Computed values

Task: estimate the r2SCAN+SOC result for Sc3BiC in R-3m.
Answer: volume 19 Å³/atom

Task: estimate the PBEsol result for SrNi4O8 in R-3m (remark: doubtful: the moment doesn't fit the electron count, so bands are partly filled on this k-mesh).
Answer: density of states within about 0.4 eV of the Fermi level 0.646 states/eV per atom, spin polarisation near the Fermi level 45.57 % and largest spin moment on one atom 0.990 μB